Simulation summary

Within r²SCAN, MgTaNi2 (P4/mmm) (fixed MgTaRh2 cell) is found to have a mean distance to the nearest neighbour of 2.652 Å and a mean distance from the Ni site to its 14 nearest neighbours of 2.916 Å.
CaYIr2Ga (Imm2) (+3% [001]/[100] shear strain) was studied in r²SCAN, where its mean distance to the nearest neighbour equals 2.709 Å, its shortest distance from Ir to its first shell of neighbours equals 2.548 Å and its longest distance from Ir to its first shell of neighbours equals 3.107 Å.
Within r²SCAN, Ti5MoCo4 (P4/mmm) ((110) plane strained biaxially by +1.5%, remaining dimensions unchanged) is found to have a mean distance to the nearest neighbour of 2.588 Å, a shortest distance from Co to its first shell of neighbours of 2.542 Å and a longest distance from Co to its first shell of neighbours of 3.170 Å.
Within r2SCAN+rVV10, ordered SnSe0.25Te1.75 (Cm) (fixed Mo4SeTe7 cell) is found to have a mean distance to the nearest neighbour of 2.831 Å and a mean distance from the Sn site to its 6 nearest neighbours of 3.036 Å.
Within r²SCAN, SrZnSi (P63/mmc) (fixed BaZnSi cell) is found to have a mean distance to the nearest neighbour of 2.847 Å and a mean distance from the Sr site to its 12 nearest neighbours of 3.516 Å.
Within PBEsol, AgCNS (C2/c) (+1.5% [010]/[100] shear strain) is found to have a mean distance to the nearest neighbour of 1.524 Å, a shortest distance from Ag to its first shell of neighbours of 2.098 Å and a longest distance from Ag to its first shell of neighbours of 2.106 Å.
Within r²SCAN, Ti2AlN (P63/mmc) (+1.12% [0001]/[11-20] shear strain) is found to have a mean distance to the nearest neighbour of 2.255 Å, a shortest distance from N to its first shell of neighbours of 2.071 Å and a longest distance from N to its first shell of neighbours of 2.082 Å.
sulfur (P3221) (+2.4% [1-100]/[11-20] shear strain) was studied in HSE06+D3, where its mean distance to the nearest neighbour equals 2.041 Å, its shortest distance from S to its first shell of neighbours equals 2.039 Å and its longest distance from S to its first shell of neighbours equals 2.044 Å.